{"compound": "monoclinic HfO2", "space_group": "P21/c", "system": "Mo on Hf's site, charge -2, spin 1, about C1 symmetry, nucleus: O with 3 Hf at 2.07 to 2.12 Å, 2.65 Å from the atom with the most spin", "method": "DD-PBE0 on HSE06 geometries", "remark": "this charge is never the stable one", "¹⁷O Fermi contact term [MHz]": -19.7, "anisotropic ¹⁷O hyperfine coupling constant b (A∥ = a + 2b) [MHz]": -2.82, "¹⁷O quadrupole coupling constant [MHz]": 1.53, "Voronoi spin population of the atom [electrons]": 0.052}
{"compound": "HfZrO4", "space_group": "Pc", "system": "Cu on Hf's site, polar orthorhombic phase, Hf and Zr in alternate (001) planes, charge +1, spin 2, about C1 symmetry, nucleus: O with 1 Cu at 1.95 Å, 1 Hf at 2.13 Å and 2 Zr at 2.15 to 2.28 Å, 1.95 Å from the atom with the most spin", "method": "HSE06 hybrid DFT", "remark": "this charge is never the stable one; a lower, rearranged state exists", "¹⁷O Fermi contact term [MHz]": -14.3, "anisotropic ¹⁷O hyperfine coupling constant b (A∥ = a + 2b) [MHz]": -9.09, "¹⁷O quadrupole coupling constant [MHz]": -3.72, "η_EFG": 0.35, "Voronoi spin population of the atom [electrons]": 0.213, "local s-channel spin population (PAW-sphere projection) [electrons]": 0.008}